First-principles data

When Si substituting for Co at the coincidence interface of Si-terminated CoSi2(111) with Si-terminated 3C-SiC(111) (one antisite atom per 1.10 nm², matched at 9:13 surface cells, rotated by 13.9°, SiC strained by 1.5% and 1.5%) is calculated with r²SCAN (remark: not checked against measurements; an idealized interface, with no sites tried inside the SiC), the free-surface segregation energy in CoSi2, antisite on the CoSi2 fracture surface, referenced to a bulk substitutional site (negative if bound) is -1.63 eV.
When the P_Si substitutional defect at the coincidence-site-lattice interface of Si-terminated CoSi2(111) with β-phase Si3N4(0001) (one solute atom per 0.49 nm², matched at 4:1 surface cells, rotated by 0°, Si3N4 strained by -1.2% and -1.2%) is calculated with r²SCAN (remark: not checked against measurements; an idealized interface, with no sites tried inside the Si3N4; the fracture surfaces are metastable), the substitutional-solute segregation energy to the CoSi2 fracture surface from bulk CoSi2 (negative for favorable segregation) is -0.89 eV.
When P occupying an interfacial Si site in the coincidence-matched Si-terminated CoSi2(111)/Ti(0001) heterostructure (one solute atom per 0.86 nm², matched at 7:12 surface cells, rotated by 10.9°, Ti strained by -2.2% and -2.2%) is calculated with r²SCAN (remark: not checked against measurements; an idealized interface, with no sites tried inside the Ti; the partner has distorted; the fracture surfaces are metastable; the host has moments that may be an artifact; the interface was relaxed in a higher electronic state; the conductor would break within itself first), the free-surface segregation energy from a substitutional site in bulk CoSi2 (negative if bound) (solute on the Ti fracture surface) is -0.55 eV.
We ran r²SCAN on Cl substituting for Co at the coincidence interface of Si-terminated CoSi2(111) with Ru(0001) (one solute atom per 0.86 nm², matched at 7:13 surface cells, rotated by 5.2°, Ru strained by 2% and 2%) (remark: not checked against measurements; an idealized interface, with no sites tried inside the Ru; the conductor would break within itself first) and found that its substitutional-solute segregation energy to the CoSi2 fracture surface from bulk CoSi2 (negative for favorable segregation) is -4.04 eV.
When As_Si at the CoSi2(111) (Si-terminated)/TaN(0001) (WC-type, Ta-terminated) coincidence interface (one solute atom per 0.86 nm², matched at 7:12 surface cells, rotated by 10.9°, TaN strained by -2.2% and -2.2%) is calculated with r²SCAN (remark: not checked against measurements; an idealized interface, with no sites tried inside the TaN; the conductor would break within itself first), the substitutional-solute segregation energy to the CoSi2 fracture surface from bulk CoSi2 (negative for favorable segregation) is -1.47 eV.
We ran r²SCAN on S substituting for Co at the coincidence interface of Si-terminated CoSi2(111) with N-terminated wurtzite AlN(000-1) (one solute atom per 1.10 nm², matched at 9:13 surface cells, rotated by 13.9°, AlN strained by 0.7% and 0.7%) (remark: not checked against measurements; an idealized interface, with no sites tried inside the AlN; the conductor would break within itself first) and found that its substitutional-solute segregation energy to the CoSi2 fracture surface from bulk CoSi2 (negative for favorable segregation) is -2.36 eV.
When Cl substituting for Co at the coincidence interface of Si-terminated CoSi2(111) with bcc Ta(110) (one solute atom per 1.22 nm², matched at 5:8 surface cells, rotated by 24.7°, Ta strained by 0.5% and -1.5%) is calculated with r²SCAN (remark: not checked against measurements; an idealized interface, with no sites tried inside the Ta; the conductor would break within itself first), the free-surface segregation energy from a substitutional site in bulk CoSi2 (negative if bound) (solute on the Ta fracture surface) is -5.42 eV.